{"formula": "Sn5Se7", "sg": "C2/m", "xc": "r²SCAN+rVV10", "bulk/shear modulus ratio": 1.93, "longitudinal elastic wave velocity (v_l) [km s⁻¹]": 3.18, "speed of sound (transverse waves) [km s⁻¹]": 1.76, "Debye sound velocity v_D [km s⁻¹]": 1.96, "Θ_D [K]": 195, "lower limit of lattice thermal conductivity [W/mK]": 0.42}